Calculated properties

Within MACE-MPA-0 (machine-learned potential), a neutral C vacancy in WTiCAl [R3m] (28-atom cell, from the pure elements) is found to have a formation energy of 2.08 eV.
Within DFT-LDA, a neutral vacant O site (VO) (site 1 of 5) in lanthanum metaphosphate [C222<sub>1</sub>, #20] (26-atom cell, from the pure elements) (remark: doubtful: it includes the strain energy of another functional's geometry) is found to have a formation energy of 4.59 eV.
Within DFT-LDA, Bi substituting for Sn in SnGeTe2 [Pmn21] (12.5% Bi) is found to have a N(E) within ~0.4 eV of E<sub>F</sub> of 0.145 states/eV per atom.
Within GGA-PBEsol, Sn<sub>3</sub>Si<sub>2</sub>GeC<sub>6</sub> [Cm, #8] (remark: doubtful: it includes the strain energy of another functional's geometry) is found to have a formation energy of 0.48 eV atom⁻¹.
Within DFT-LDA, the (001) surface of rock-salt ScN [Fm-3m] (9.0 Å film) is found to have a work function of 3.83 eV.
ordered In<sub>0.5</sub>Ga<sub>0.5</sub>P [Pmn2<sub>1</sub>, #31] was studied in GGA-PBEsol, where its length of lattice vector a equals 3.989 Å, its b-axis lattice constant equals 8.020 Å, its unit cell dimension c equals 5.650 Å, its ρ equals 4.529 g/cm3, its mean nearest-neighbour distance equals 2.396 Å and its shortest interatomic distance equals 2.351 Å.
Within PW91, PdPtTe<sub>2</sub> (11-20) [R3m, #160] (6.0 Å film) is found to have a N(E) within ~0.2 eV of E<sub>F</sub> of 0.657 states/eV per atom.
Within GGA-PBEsol, monoclinic tungsten diphosphide (100) (7.4 Å film) is found to have a work function of 4.74 eV.
Li<sub>4</sub>SrN<sub>2</sub> (110) [I4<sub>1</sub>/amd, #141] (5.4 Å film) was studied in HSE06+D3(BJ) (remark: doubtful: the step to a band edge, which was taken from another method's bands, may not hold here), where its ionization energy equals 2.31 eV.
B substituting for Ge (next to 6 Te) in SnGe2SeTe2 [P3m1] (25% B) was studied in GGA-PBEsol, where its length of lattice vector a equals 3.996 Å, its unit cell dimension c equals 10.68 Å, its ⟨d⟩ from the doped site to its 6 NNs equals 2.769 Å and its volume change per atom equals -5.978 %.
Cd substituting for Ag (CdAg) (site 5 of 5) in AuAg<sub>12</sub>In<sub>3</sub> [Pmmm, #47] (4.17% Cd) was studied in r²SCAN, where its N(E) within ~0.4 eV of E<sub>F</sub> equals 0.275 states/eV per atom.
cadmium tin phosphide [P3m1, #156] was studied in GGA-PBEsol, where its N(E) within ~0.2 eV of E<sub>F</sub> equals 0.168 states/eV per atom and its avg. Fermi velocity v<sub>F</sub> equals 2.993 10⁵ m/s.
A neutral vacant Zr site (VZr) in HfZrTi<sub>2</sub>N<sub>2</sub> [Cmmm, #65] (24-atom cell) was studied in r²SCAN, where its N(E) within ~0.4 eV of E<sub>F</sub> equals 0.553 states/eV per atom.
A neutral vacant N site (VN) in WC-type niobium mononitride [P-6m2, #187] (36-atom cell) was studied in DFT-LDA, where its N(E) within ~0.4 eV of E<sub>F</sub> equals 0.240 states/eV per atom.
Within GGA-PBEsol, SrAgSF (100) [P4/nmm, #129] (6.1 Å film) is found to have a surface formation energy of 0.83 J/m².
Within GGA-PBE, a (11-20) film of CdSiAs2 (about 8 Å thick (on the ordered crystal's own axes)) is found to have an E<sub>vac</sub> − E<sub>CBM</sub> of 4.52 eV.